Simulation summary

When the reaction acac* → CH3C(CH)O* + CH3CO* on Ir(100) (acac: acetylacetonate) is calculated with harmonic transition-state theory on RPBE//rev-vdW-DF2, the decadic logarithm of the forward rate coefficient in s⁻¹ at 200 °C is 9.7, the decadic logarithm of the forward rate coefficient in s⁻¹ at 300 °C is 10.3, the decadic logarithm of the forward rate coefficient in s⁻¹ at 400 °C is 10.8 and the log10 of the reverse rate coefficient in s⁻¹ per surface site at 300 °C, for unit coverages of the reacting species is 3.4.